First-principles data

[ωB97M-V/SMD//B3LYP-D4] reaction of HF with Ge(OH)3–OGeH3 (model compound for GeO2) that cleaves the Ge–O linkage in aqueous solution, plus 3 explicit H2O, etchant conc. 1 M, proceeding associatively (remark: this method missed its lab check; the change with temperature is unreliable): Gibbs energy barrier at 80 °C (largest rise from the reactants or any minimum reached first) = 55.0 kJ/mol, log10 of the Eyring rate per bond in s⁻¹ (80 °C, 1 mol/L of etchant) = 4.7
[ωB97M-V//r2SCAN+rVV10] HBr adsorbed on the hydroxylated (-111) surface of monoclinic HfO2 carrying 2.3 terminal OH, 2.3 bridging OH and 2.3 H2O per nm², undissociated, 0.76 molecules/nm² (remark: not checked against measurements; at best metastable, as a reacted form is lower in r2SCAN+rVV10): adsorption energy (negative if bound) = -0.43 eV
[HISS] hydrogen interstitial in a-InGaZnO4, N = 168 atoms, sample 3, EF − E_CBM = 0, with respect to ½H2 (remark: a learned potential made the glass; not checked against measurements; includes a lasting rearrangement of the glass): formation energy at the most stable site (charge -1, as a hydroxyl beside two trapped electrons) = -0.68 eV
[r2SCAN+rVV10] amorphous SiO2 with 4.1 OH per 100 Å² of surface, MoO2Cl2 adsorbed on a full inhibitor layer of 1,2,4-triazole (bound by triazole + OH* → C2H2N3* + H2O; 3.4 per nm²), 1.45 nm² surface unit cell (remark: one patch of a glass that a learned potential made; the slab has a lower form): shortest distance from the molecule's Mo to an inhibitor's N = 2.28 Å, height of the precursor's Mo above the undisturbed layer's top heavy atom = 0.0 Å, net Bader charge of the adsorbed molecule = -0.14 e
[B3LYP-D4/C-PCM] the first transition state in the aqueous cleavage of the Si-Si bond of Si(SiH3)2(OH)-SiH3 (a cluster model of silicon) by HF2⁻ with NH4⁺, 3 further explicit waters, etchant at 1 mol/L, its parts already together, associative path; at this point: Si-F forms: Si-Si distance (bond to the leaving group) = 2.394 Å, magnitude of the imaginary frequency = 131 cm-1, Si-F distance (forming bond) = 2.179 Å, angle between the forming bond and the bond to the leaving group = 174 degrees
[transition-state theory on r2SCAN+rVV10] bare TiN(100), bis(ethylcyclopentadienyl)ruthenium adsorbed on a full inhibitor layer of benzenethiol (bound by PhSH → C6H5S* + ½ H2; 2.8 per nm²), 1.78 nm² cell (remark: not checked against measurements; with estimated vibrations): Arrhenius activation energy of molecular desorption (250 °C) = 0.70 eV, log10 of the prefactor of molecular desorption in s⁻¹ (250 °C) = 18.2, log10 of the rate constant of molecular desorption in s⁻¹ (150 °C) = 9.9, log10 of the rate constant of molecular desorption in s⁻¹ (250 °C) = 11.5, log10 of the rate constant of molecular desorption in s⁻¹ (350 °C) = 12.6
[scalar-relativistic r2SCAN] an isolated pair of neutral Li and Cl atoms, lowest electronic state found, spin-unrestricted: expectation value of S² (0.05 Å apart) = 0.36, expectation value of S² (0.07 Å apart) = 0.59, expectation value of S² (0.1 Å apart) = 2.00, expectation value of S² (0.125 Å apart) = 2.00, expectation value of S² (0.15 Å apart) = 2.00, expectation value of S² (0.2 Å apart) = 0.00
[r²SCAN] a-In-Zn-O (cation ratio In:Zn = 2:1), In atom (with a share of the trapped electrons; neighbours O at 2.21, 2.22, 2.25 and 2.36 Å; nearest metal Zn at 2.72 Å; 1.84 Å from the defect) at an O vacancy holding one H (charge -1; as H on metal; the missing O was bonded to 3 In and 1 Zn; nearest metals Zn at 1.8 Å, In at 1.8 Å, In at 2.2 Å, Zn at 2.9 Å and In at 3.2 Å) (remark: a learned potential made the glass; it may ionize in a larger cell; metals trap two of the electrons, and in HSE06 such forms are almost never as stable as charge +1): gain of s electrons in the atom's sphere (relative to the same atom without the defect) = 0.15
[a mean-field microkinetic model on rev-vdW-DF2 (worse than guessing on published processes)] thermal ALD of CoSi on Co/Si-terminated CoSi(100) from CoCl2, then Si2H6, doses: 10 Pa for 2 s then 100 Pa for 10 s, with 5 s purges (remark: this model missed its lab check; growth from the precursor alone may be false; some by-products' volatility is assumed; whether it grows is reversed if a metal atom can join or leave the film with one halogen; self-limited growth, off the film's composition; the amount may depend on the film's assumed reach): net Co growth per cycle (300 °C) = 19 atoms/nm², net Si growth per cycle (300 °C) = 39 atoms/nm²
[a collision-limit estimate on ωB97M(2)//PBE0-D3(BJ)] the gas-phase reaction Mn(MeCp)2 → Mn(MeCp) + MeCp (remark: not checked against measurements; far from the other functionals; a ground state's spin is unsure): log10 of an upper bound on the high-pressure rate constant in s⁻¹ (200 °C) = -22.1, log10 of an upper bound on the high-pressure rate constant in s⁻¹ (300 °C) = -14.4, log10 of an upper bound on the high-pressure rate constant in s⁻¹ (400 °C) = -9.0
[CCSD(T)//ωB97X-D3(BJ)] gaseous RuO2Cl2, name: dichlorodioxoruthenium (remark: not checked against measurements): vertical ionization energy = 10.26 eV, adiabatic ionization energy = 10.16 eV, vertical electron affinity = 2.78 eV, adiabatic electron affinity = 3.35 eV, anion vertical detachment energy = 3.38 eV
[HSE] wurtzite ZnO with In on 12.5% of the cation sites and compensating vacancies on 6.25% of the cation sites, stress-free, one quasi-random Zn39In6O48 cell (remark: this method missed its lab check): computed band gap (counting any defect levels) = 2.19 eV
[r2SCAN + SOC] Cu3Ti-type SnCu3, in the setting with a < b (remark: not checked against measurements): product ρλ of resistivity and mean free path (constant mean free path, along a) = 9.52 ×10⁻¹⁶ Ω m², product ρλ of resistivity and mean free path (constant mean free path, along b) = 9.54 ×10⁻¹⁶ Ω m², product ρλ of resistivity and mean free path (constant mean free path, along c) = 10.3 ×10⁻¹⁶ Ω m², product ρλ of resistivity and mean free path (constant mean free path, averaged over directions) = 9.79 ×10⁻¹⁶ Ω m²
[DD-RSH-CAM] diamond (carbon), manganese interstitial (remark: a lower state may be missing; this method missed its lab check on levels): zero phonon line (hole capture at charge -1) = 3.47 eV, relaxation energy (hole capture at charge -1) = 0.27 eV, mean phonon energy (hole capture at charge -1) = 87 meV, lower bound on the Huang Rhys factor (hole capture at charge -1) = 3.1, classical barrier to nonradiative capture (hole capture at charge -1) = 9.48 eV, emission peak if radiative (hole capture at charge -1) = 3.20 eV
[r2SCAN+rVV10] α-MoO3(010) (initially bare) at a coverage of 7.0 HF/nm², surface unit cell of 1.29 nm² (remark: a rebuilt layer, which a real surface needn't reach; from a provisional projection; the slab may be too thin): mean ICOHP of the intact back bonds to O before the modification (lifted surface Mo bonded to 5 F of the added atoms) = -9.18 eV, mean ICOHP of the intact back bonds to O after the modification (lifted surface Mo bonded to 5 F of the added atoms) = -12.18 eV
[harmonic transition-state theory on optB88-vdW//rev-vdW-DF2] loss of the cyclic CCHCHCHCHCH ligand from adsorbed Ru(cyclo-CCHCHCHCHCH) to the Ru(10-11) surface, leaving Ru* (remark: the same calculation in rev-vdW-DF2 missed its lab check on barriers): log10 of the forward rate constant in s⁻¹ (200 °C) = 8.2, log10 of the forward rate constant in s⁻¹ (300 °C) = 9.1, log10 of the forward rate constant in s⁻¹ (400 °C) = 9.7, log10 of the backward rate constant in s⁻¹ (300 °C, per site at unit coverages) = 7.8